Simulation summary

Formula & Symmetry & System & Method & Remark & Result \\
\hline
one Mn atom on free-standing monolayer h-BN with a six-atom hole (one ring) whose 6 rim atoms each carry one H & - & - & RPBE on r2SCAN+rVV10 geometries & not checked against measurements & trans-sheet penetration energy barrier measured from the as-landed position 1.31 eV \\
MgAl2O4 spinel & - & As_i defect & DD-RSH-CAM & a lower state may be missing; the guest may have taken a host atom's site; a further charge may be stable; this method missed its lab check & lowest stable charge state -3 e \\
the gas-phase dissociation C2H5I → CH2ICH2 + H & - & parent molecule: iodoethane & r2SCAN-D4//ωB97X-D3(BJ) & not checked against measurements & BDE(0 K) 3.81 eV \\
*CH3CCH2 + *O → *CH3CCH + *OH on Mo(110) & - & - & r2SCAN+rVV10//rev-vdW-DF2 & not checked against measurements & reaction energy relative to isolated adsorbed species, without coadsorbate interactions -0.12 eV \\
the transition state of the gas-phase protolysis Ga(C2H5)3 + HI → Ga(C2H5)2I + C2H6 & - & singlet path & ωB97X-D3(BJ) & - & magnitude of ν_imag 590 cm-1; Hirshfeld fragment charge (first reactant) 0.00 e \\
antipolar orthorhombic (Pbca) HfO2 with Sr on 3.12% of the cation sites and compensating vacancies on 1.56% of the O sites & - & clamped to the polar phase's (111) plane at -1% biaxial strain, in its own lowest orientation, one quasi-random Hf31SrO63 cell & r2SCAN+rVV10 & - & average Bader charge of Sr 1.59 e; average Bader charge of Hf 2.72 e; average Bader charge of O -1.37 e \\
CH2CHOH adsorbed on W(110) & - & - & rev-vdW-DF2 & this method missed its lab check & adsorption energy, with more negative values meaning stronger binding -1.99 eV; formation energy E_f with respect to gaseous CH4, H2O and H2 0.97 eV \\
the gas-phase dissociative ionization e⁻ + IrFCl3 → IrCl3 + F⁺ + 2 e⁻ & - & - & CCSD(T)//ωB97X-D3(BJ) & not checked against measurements & thermochemical onset at 0 K 20.42 eV \\
NiSi2 & Fm-3m & randomly placed interstitial C atoms, 12.1 per 100 lattice sites, atoms at rest, averaged over directions & PBEsol + Kubo-Greenwood & not checked against measurements; the lattice partly rebuilt itself on relaxing; a cell changed shape, which a film might not allow & ρ_res 230 μΩ cm; residual resistivity per unit defect concentration 19 μΩ cm per % of sites \\
Rh & Fm-3m & free-standing 0.19 nm thick (100) film, 1 atomic layer & RPBE on rescaled r2SCAN geometries & - & density of states at the Fermi level 2.06 states/(eV atom) \\
substitutional Co on the N site (Co_N) in freestanding monolayer h-BN & - & - & HSE06 & the conduction band edge is a weakly bound state; such values missed their lab check & (0/+1) level's depth below the conduction band minimum 4.28 eV; (-1/0) level's depth below the conduction band minimum 0.81 eV \\
free-standing α-Ga2O3(11-20) slab (corundum, R-3c) with 6 cation layers & - & indexed in a 5.0 × 5.0 × 13.4 Å basis, double-sided H2O adsorption, 4 per side per 39 Å² cell & one-shot HSE06 on r2SCAN+rVV10 orbitals and geometries & not checked against measurements & energy relative to the bulk β (C2/m) phase and free H2O at 0 K 4.3 meV per cation; energy of the crystal that it was cut from relative to the bulk β (C2/m) phase 72.4 meV per cation \\